Calculated properties

LiBeSbO₃ (P-1) | DFT-r2SCAN | average volume per atom 13.7 Å³/atom